First-principles data

Calculations on AsNb2Si in No. 194 with MACE-MPA-0 (machine-learned potential) yield a frequency of the lowest Γ-point optical mode (negative values denote imaginary frequencies) of 103.7 1/cm.
With PET-MAD-S 1.6+D3(BJ) (machine-learned potential), we obtain for Cs4BiTaCl12 (cesium bismuth tantalum chloride) in No. 164 a Voigt–Reuss–Hill shear modulus of 7.52 GPa, a Hill-averaged Young's modulus of 18.58 GPa, a C11 of 23.83 GPa, a C12 of 7.46 GPa, a C13 of 5.83 GPa and a C33 of 20.04 GPa.